Computed values

diamond (C), Tc substitutional, charge 0, spin 1/2, about D2d symmetry, nucleus: C with 4 C at 1.53 to 1.55 Å, 4.38 Å from the atom with the most spin, mean of 4 alike / HSE06 / smallest-magnitude principal component of the carbon-13 HFC tensor: 0.73 MHz / ¹³C hyperfine principal value A2 (intermediate in magnitude): 0.80 MHz / principal ¹³C hyperfine coupling constant of largest magnitude: 1.46 MHz / core polarisation term of the ¹³C isotropic HFCC: 0.00 MHz
Σ5 (210)[001] symmetric tilt GB in CsCl-type NiAl with Co on Ni sites, with 5.45 solute atoms per square nanometre / r2SCAN (remark: the solute's site lies off the boundary plane) / minimum Co-Al distance: 2.45 Å / minimum Co-Ni distance: 2.73 Å / d_min(Co-Co): 2.86 Å / Bader partial charge on the Co solute: -1.90 e / expansion normal to the boundary relative to the clean boundary: 0.02 Å
amorphous phase of In-Ga-Zn-O with 3:1:1 cation stoichiometry, O atom (bonded to 2 In and 1 Ga; 3.31 Å from the defect) at an O vacancy with one H 2.2 Å away (charge -1; as H on metal; the missing O was bonded to 4 In; the metals nearest to the vacant site are In at 1.8 Å, In at 2.0 Å, In at 2.4 Å, In at 2.6 Å and In at 3.7 Å) / r2SCAN (remark: not checked against measurements; a learned potential made the glass; it may ionize in a larger cell; metals trap two of the electrons, and in HSE06 such forms are almost never as stable as charge +1; without the cell's charged background, about 0.2 eV higher per unit of positive charge; with the core hole its sign may differ) / O 1s BE shift (initial state only) vs. mean O BE of the defect-free film: -0.19 eV / change in the atom's initial-state O 1s binding energy on introducing the defect: -0.22 eV
otherwise clean AlN(11-20), reaction H2O(g) + Cl* → OH* + HCl(g) (exchange with a surface group; the molecule's H atom bonds to the surface group's Cl atom, and the rest of the molecule stays on the surface) at a surface Al atom, with H bonded to a neighboring N, cell area 1.07 nm² / RPBE//r2SCAN+rVV10 (remark: not checked against measurements) / pre-reaction adsorption energy (negative = energetically favorable): -1.41 eV / ΔE from infinitely separated reactants to infinitely separated products: 0.37 eV
amorphous ternary oxide containing indium and zinc in a mole ratio of 5 to 1, O atom (bonded to 3 In and 1 Zn; 2.29 Å from the defect) at an O vacancy holding one H (charge -1; as H on metal; the missing O was bonded to 4 In; nearest metals In at 1.7 Å, In at 2.4 Å, In at 2.4 Å, In at 2.8 Å and Zn at 3.4 Å) / r2SCAN (remark: not checked against measurements; a learned potential made the glass; metals trap two of the electrons, and in HSE06 such forms are almost never as stable as charge +1; without the cell's charged background, about 0.2 eV higher per unit of positive charge; with the core hole its sign may differ) / O 1s BE shift (initial state only) vs. mean O BE of the defect-free film: -0.20 eV / change in the atom's initial-state O 1s binding energy on introducing the defect: 0.24 eV
a-InGaZnO4 with 6.9 surface OH sites per nm², band of the umbrella of CH3 bonded to Sn (2 modes per cell) at the reacting site after the step O-SnMe3* + H2O → O-SnMe2(OH)* + CH4 (earlier: SnMe4 binds at O-H and loses Me as CH4), slab model with a cell area of 1.2 nm² / r2SCAN+rVV10 (remark: not checked against measurements; one small patch, and a learned potential made the glass; the product may have lower forms) / surface-normal component of the infrared intensity per cell: 2.0 km/mol
CoSi2 [Fm-3m], In on Co's site / optB86b-vdW on r2SCAN geometries (remark: not checked against measurements) / solution energy of In relative to bulk In and bulk Co: 4.12 eV
Mo(C6H6)(CO)3* → Mo(CO)3* + C6H6* on CO/Mo(110) (CO precoverage = 9.1 nm⁻²), periodic surface cell of 1.75 square nanometres / optB88-vdW//rev-vdW-DF2 (remark: the same calculation in rev-vdW-DF2 missed its lab check on clean surfaces' barriers; only an estimate, as no saddle converged; the clean surface's value is doubtful) / change in apparent activation energy relative to the clean surface, both measured from the gas phase: 4.99 eV
diamond-cubic Ge, Cd substitutional, ground-state structure at each charge state q / HSE06 (remark: a charge isn't stable at this strain) / ΔEf at +2% biaxial strain in the (001) plane, lowest-energy defect orientation, q = 0: -209 meV / change in defect formation energy at -1% strain under uniaxial stress along [110] for charge state 0, most favorable orientation: 2 meV
amorphous ternary oxide containing indium and zinc in a mole ratio of 2 to 1, Zn atom (neighbours O at 1.92, 1.96, 2.00, 2.17 and 2.43 Å; nearest metal Zn at 2.92 Å; 2.42 Å from the defect) at interstitial H (charge +1; as a hydroxyl; nearest metals Zn at 2.4 Å, Zn at 2.5 Å, In at 2.6 Å, Zn at 2.6 Å and Zn at 3.0 Å) / LAK ΔSCF on r2SCAN geometries (remark: not checked against measurements; a learned potential made the glass; without the cell's charged background, about 0.2 eV higher per unit of positive charge) / Zn 2p core-level shift (CLS) from the mean Zn binding energy in the pristine film: 0.21 eV
a 3-atom Bi cluster on 4H-SiC(0001), with one H on each top Si atom, unreacted with the surface / rev-vdW-DF2 (remark: the same calculation in r2SCAN+rVV10 missed its lab check) / ΔE(upright or heaped − flat-lying): 0.10 eV
interstitial boron just below the iridium (100) surface, 1.7 × 10¹⁴ B atoms/cm², most stable position down to a depth of 2.15 Å / rev-vdW-DF2 (remark: the real surface reconstructs, unlike this one; a host atom moved far off its site) / maximum host-atom displacement Δr_max: 1.32 Å / energy cost of distorting the host lattice: 2.26 eV
NiF2 (bulk) [P42/mnm], etch reaction NiF2(s) + HNMe2(g) → NiF(NMe2)(g) + HF(g) / HSE06-D3(BJ)//r2SCAN+rVV10 (remark: only r2SCAN+rVV10 has a lab check's verdict) / overall reaction energy per atom removed: 3.48 eV
amorphous Ga-Zn oxide (Ga:Zn = 1:1), Ga atom (neighbours O at 1.82, 1.82, 1.86 and 1.91 Å; nearest metal Zn at 3.08 Å; 4.43 Å from the defect) at an O vacancy (charge +1; the missing O was bonded to 2 Ga and 1 Zn; nearest metals Ga at 1.6 Å, Ga at 2.0 Å, Zn at 2.4 Å, Zn at 3.1 Å and Zn at 3.2 Å) / HSE06 on r2SCAN geometries (remark: not checked against measurements; a learned potential made the glass; this method's Ga and In couplings were 30 to 70% too small in two measured radicals; the isotropic part lacks core polarization; this form is never the stable one in HSE06) / isotropic ⁶⁹Ga hyperfine interaction A_iso: 34.3 MHz / ⁶⁹Ga hyperfine tensor eigenvalue closest to zero: 31.9 MHz / gallium-69 principal hyperfine parameter A of intermediate magnitude: 32.3 MHz / principal ⁶⁹Ga HFCC (largest in magnitude): 38.6 MHz
(001) CuCl2 surface, reaction Cu(CH3COO)* + Cl* → Cu vacancy + CuCl(CH3COO)(g) at a top Cu atom (originally bonded to 4 Cl), in-plane supercell area: 1.67 nm2 / HSE06-D3(BJ)//r2SCAN+rVV10 (remark: not checked against measurements; a lower magnetic state may exist; its electronic state is in doubt) / energy change on desorption of the etch product: 3.04 eV
OH-terminated m-HfO2(001) (7.6 bridging OH nm⁻²), C atom (bonded to H, 2 C and Hf) of intact adsorbed HfCp(NMe2)3, adsorbate coverage of 0.95 per nm² / HSE06 ΔSCF on r2SCAN+rVV10 geometries (remark: its lab check passed, but had no case like this; partly dissociated, with a bond stretched by over 18%; at best metastable, as a reacted form is lower) / C 1s core ionization energy (relative to the vacuum level of the surface with no adsorbate, calibrated using one experimental peak): 288.70 eV
Al2Cu [I4/mcm], vanadium-for-Al substitution / RPBE on r2SCAN geometries (remark: not checked against measurements) / solution energy of V relative to bulk V and bulk Al: 0.62 eV
amorphous phase of In-Ga-Zn-O with 2:3:1 cation stoichiometry, O atom (bonded to 1 In and 1 Ga; 2.59 Å from the defect) at an O vacancy with one H 2.5 Å away (charge -1; as H on metal; the missing O was bonded to 2 Ga and 1 Zn; the metals nearest to the vacant site are Ga at 1.4 Å, Zn at 1.6 Å, Ga at 2.9 Å, Ga at 3.4 Å and Zn at 3.4 Å) / LAK on r2SCAN geometries (remark: such values missed their lab check; a learned potential made the glass; metals trap two of the electrons, and in HSE06 such forms are almost never as stable as charge +1) / NQCC C_Q for ¹⁷O: -6.00 MHz
hydroxylated α-cristobalite SiO2(101) (single silanols, 4.9 OH/nm²), reaction O-Al(iBu)2* + H2O → O-Al(iBu)(OH)* + isobutane (co-reactant's ligand exchange; following O-H* + Al(iBu)3 → O-Al(iBu)2* + isobutane; the grafted Al is bonded to one O and one OH of the surface), computational cell spanning 1.63 nm^2 / RPBE//r2SCAN+rVV10 (remark: r2SCAN+rVV10 missed its lab check on barriers) / Ea (from the adsorbed state): 0.72 eV / relative energy of the TS (separated reactants = 0): 0.17 eV / reverse barrier from the adsorbed products: 1.28 eV
pristine (-111) facet of m-ZrO2, surface O atom (bonded to 3 Zr, and to Si of the adsorbate; 0.4 Å below the adsorbate-free surface's top heavy atom) beside intact adsorbed Si(OEt)4, adsorbate coverage of 0.75 per nm² / HSE06 ΔSCF on r2SCAN+rVV10 geometries (remark: its lab check passed, but had no case like this) / O 1s core ionization energy (relative to the vacuum level of the surface with no adsorbate, calibrated using one experimental peak): 535.95 eV / XPS chemical shift of O 1s from the substrate component: 0.77 eV
Si(111)-CH3 with 100 % atop coverage of the top Si atoms, one impact of a neutral 50 eV Ar atom, normally incident, straight-line path 1.03 Å from one H at a height of 2.3 Å above the top and 1.30 Å from a second H at a height of 2.3 Å above the top, Ts = 0 K, depth positive into the host from its highest atom, negative above / r2SCAN molecular dynamics (remark: one trajectory, not a mean) / ΔPE at 327.4 fs: 25.40 eV
Rh [Fm-3m], suspended (110)-oriented film, 2.96 nm in thickness,, at 300 K, for charge transport in the [001] direction in a slab of 22 atomic planes / PBEsol + non-self-consistent spin-orbit coupling on rescaled r2SCAN geometries (remark: not checked against measurements; functionals differ widely on its moments) / ballistic conductance per unit width for a Fermi level shift of -0.2 eV: 46.0 G₀/nm / ballistic conductance per unit width for a Fermi level shift of -0.1 eV: 48.5 G₀/nm / ballistic conductance per unit width for a Fermi level shift of +0.1 eV: 54.2 G₀/nm / ballistic conductance per unit width for a Fermi level shift of +0.2 eV: 58.6 G₀/nm
anatase (TiO2), F–Mg complex (F_O–Mg_Ti), charge 0, spin 1/2, about C2v symmetry, nucleus: F with 1 Mg at 2.08 Å and 2 Ti at 2.08 Å, part of the defect, 4.25 Å from the atom with the most spin / PBEsol on HSE06 geometries (remark: this charge is never the stable one; in a test radical the isotropic part was over 25% off the all-electron value) / Fermi contact hyperfine constant for ¹⁹F: -0.11 MHz / anisotropic ¹⁹F hyperfine constant b (A∥ = a + 2b): 0.67 MHz
Si2H6 on the PF3-modified Mo3Si(110) slab (silicon termination, initial PF3 surface density 3.7 per nm²), periodic surface cell of 1.35 square nanometres / r2SCAN+rVV10//rev-vdW-DF2 (remark: the same calculation in rev-vdW-DF2 missed its lab check on clean surfaces; the layer rearranges into a higher form than its reference, and a lower one may exist) / adsorption energy E_ads (negative = bound): -1.04 eV
amorphous ternary oxide containing indium and gallium in a mole ratio of 2 to 1, 16 O atoms (those within 4 Å of the defect) at an O vacancy holding one H (charge -1; as H on metal; the missing O was bonded to 2 In and 1 Ga; nearest metals Ga at 1.5 Å, In at 2.0 Å, In at 2.6 Å, In at 3.2 Å and Ga at 3.2 Å) / r2SCAN (remark: not checked against measurements; a learned potential made the glass; it may ionize in a larger cell; metals trap two of the electrons, and in HSE06 such forms are almost never as stable as charge +1; without the cell's charged background, about 0.2 eV higher per unit of positive charge) / mean initial-state chemical shift in O 1s binding energy with respect to the same sites in the defect-free host: -0.06 eV
periodic stack of TiO2 and SnO2 (101) layers sharing one rutile lattice, period of 3 + 1 cation planes, relaxed to zero stress / HSE06 on r2SCAN+rVV10 geometries (remark: not checked against measurements; the rutile cell can't hold a distortion that may lower it) / excess energy over the rutile end members, 0.75 TiO2 + 0.25 SnO2: 54.3 meV per formula unit
amorphous ternary oxide containing gallium and zinc in a mole ratio of 5 to 1, O atom (bonded to 3 Ga; 3.73 Å from the defect) at interstitial H (charge -1; as a hydroxyl; nearest metals Zn at 2.2 Å, Ga at 2.6 Å, Ga at 2.7 Å, Ga at 2.8 Å and Ga at 2.9 Å) / r2SCAN (remark: such values missed their lab check; a learned potential made the glass; metals trap two of the electrons; includes a lasting rearrangement of the glass) / NQCC C_Q for ¹⁷O: 6.10 MHz / ηQ: 0.31
clean C54 TiSi2(001) surface, Cl atom (bonded to Mo) of intact adsorbed MoCl5, adsorbate coverage of 0.64 per nm² / r2SCAN ΔSCF on r2SCAN+rVV10 geometries (remark: not checked against measurements; the thin slab distorts; the surface is metastable, as it has a lower form; at best metastable, as a reacted form is lower) / Cl 2p3/2 BE shift, initial-state part (adsorbate-free surface WF added, reference: Cl bonded to H in gas-phase HCl): -2.92 eV
GaP (F-43m) with C on 1.56% of the P sites (3.9×10²⁰ cm⁻³), periodic array of neutral dopants, at the undoped r2SCAN lattice, no spin-orbit coupling / LAK on r2SCAN geometries (remark: not checked against measurements) / Fermi level depth below the valence band maximum (undoped host, rigid-band approximation, same hole concentration): 0.132 eV / D(EF) for rigid bands of the pure host at matched hole density: 4.5e+21 per eV per cm³
MgO(100) with each replaced O exchanged for 2 F, 8.5 per nm², starting from the bare surface, recoil ejection of MgF4 from the surface, kick along the outward normal to the group MgF4 as a whole with ligands that it shared with its neighbours, which has 1 Mg-O and 6 F-Mg bonds to the surface and whose Mg is outermost, 1.41 nm² cell at 0 K, one trajectory after a recoil of 11.25 eV, the departing fragment being the kicked atoms with any ligands that hung on them, less any that have broken away / r2SCAN molecular dynamics / upward displacement of the departing fragment at t = 191.76 fs: 3.50 Å
amorphous phase of In-Ga-Zn-O with 1:4:1 cation stoichiometry, Ga atom (bonded to 4 O; 3.76 Å from the defect) at interstitial H (charge +1; as a hydroxyl; nearest metals Ga at 2.3 Å, Ga at 2.4 Å, Zn at 2.5 Å, Zn at 2.6 Å and Ga at 3.1 Å) / r2SCAN (remark: such values missed their lab check; a learned potential made the glass) / C_Q(⁷¹Ga): 9.8 MHz / ηQ: 0.15
amorphous ternary oxide containing indium and gallium in a mole ratio of 3 to 1, O atom (bonded to 2 In and 1 Ga at 1.95 to 2.08 Å), defect-free, melt-quenched sample 5 / HSE06 on r2SCAN geometries (remark: such values missed their lab check; a learned potential made the glass) / NQCC C_Q for ¹⁷O: 5.79 MHz